{"compound": "gaseous MoBr4⁻", "system": "quartet, anion of: molybdenum tetrabromide", "method": "ωB97X-D3(BJ)", "shortest Mo-Br distance (center to ligand) [Å]": 2.437, "longest Mo-Br distance (center to ligand) [Å]": 2.498, "smallest Br-Mo-Br angle [degrees]": 99, "largest Br-Mo-Br angle [degrees]": 141}
{"compound": "gaseous MoBr2(CO)3⁻", "system": "doublet, anion of: dibromotricarbonylmolybdenum", "method": "ωB97X-D3(BJ)", "shortest Mo-Br distance (center to ligand) [Å]": 2.549, "longest Mo-Br distance (center to ligand) [Å]": 2.564, "shortest Mo-C distance (center to ligand) [Å]": 1.925, "longest Mo-C distance (center to ligand) [Å]": 1.976, "Br-Mo-Br angle [degrees]": 97, "smallest Br-Mo-C angle [degrees]": 87}